DFT results

* NiAlP, (110) film, ca. 12 Å thick, in the ordered crystal's own setting: r2SCAN theoretical band gap 0.00 eV
* (11-20) PbSnPo2 surface (space group R-3m, #166), 9.2 Å thick layer: HSE06 theoretical band gap 0.76 eV
* Pd4Au5, (100) film, ≈8-Å-thick layer, film plane {110} in the underlying cubic frame, outermost Au exchanged for Cu: HSE06 theoretical band gap 0.00 eV
* strontium metatantalate, (010) film, roughly 8 angstroms thick, using the ordered phase's crystallographic axes, outermost tantalum atoms replaced by antimony: HSE06 theoretical band gap 4.19 eV
* SrMgPd, (100) film, thickness of about 8 Å, with substitution of the outermost Pd by Au: HSE06 theoretical band gap 0.00 eV
* MgZnSnHgTe4 (space group C2, #5): HSE06 theoretical band gap 1.19 eV
* (11-20) KNaGe2As2 surface (space group P3m1, #156), 5.7 Å thick layer: HSE06 theoretical band gap 1.33 eV
* Au6AgSn8 (space group R-3): HISS theoretical band gap 0.00 eV